Computed values

Within DFT (LDA), Se substituting for P in NpP (space group Fm-3m) (25% Se) is found to have an electronic density of states near the Fermi level (within about 0.4 eV) of 3.097 states/eV per atom, a DOS spin polarization near E_F of 79.10 %, a total spin moment per cell of 13.95 Bohr magnetons and a maximum local spin moment of 3.357 Bohr magnetons.
Within SOGGA, TiMnCoSn (space group F-43m) is found to have an atomic volume of 13.3 Å^3/atom.
monoclinic Ca2MgZnBi4 (space group C2, monoclinic) was studied in hybrid DFT (HSE06) (remark: doubtful), where its electronic density of states near the Fermi level (within about 0.4 eV) equals 0.097 states/eV per atom.
Within TPSS, monoclinic K2TiBr4I2 (space group C2/m, monoclinic) (remark: doubtful) is found to have a m_e* of 2.20 m0.
tetragonal Cd3SnSe4 (100) (space group I-42m, tetragonal) (15.6 Å slab) was studied in DFT (r2SCAN), where its ionization potential (IP) equals 5.20 eV.
N at the O position (N(O)) (site 6 of 6) in triclinic Sr4Hf3ZrO12 (space group P-1, triclinic) (1 in every 24 substituted) was studied in hybrid DFT (HSE06), where its substitutional energy equals 5.66 eV.
Within hybrid DFT (HSE06), a neutral vacancy on the Zn sublattice (V(Zn)) (next to 4 Ag, 3 Al and 5 Zn) in monoclinic Ag2Zn3Al2 (space group C2/m, monoclinic) (28-atom supercell, referenced to the pure elements) (remark: doubtful: it includes the strain energy of another functional's geometry) is found to have a formation energy E_f of 0.36 eV.
Within r2SCAN+rVV10, hexagonal Ni5Al (space group P-62m, hexagonal) is found to have a computed energy gap of 0.00 eV.
Within hybrid DFT (HSE06), rhombohedral Ti4CuAl3 (11-20) (space group R3m, rhombohedral) (5.7 Å slab) (remark: doubtful: the cells may differ in a second way, such as a distortion that only some of them made, so their differences needn't come from the stated change) is found to have an electronic density of states near the Fermi level (within about 0.2 eV) of 0.425 states/eV per atom.
Within DFT (r2SCAN), a neutral W vacancy in Nb5W2 (space group I4/mmm) (35-atom cell) is found to have an electronic density of states near the Fermi level (within about 0.4 eV) of 1.039 states/eV per atom.
Within r2SCAN+rVV10, a neutral vacancy on the Ba sublattice (V(Ba)) in monoclinic Ba2CoSi2O7 (24-atom supercell, referenced to the pure elements) is found to have a formation energy E_f of 7.77 eV.
Within r2SCAN+D3(BJ)-ATM, the (110) surface of Zr8N3O2 (space group C2/m) (11.0 Å film) is found to have a work function of 3.03 eV.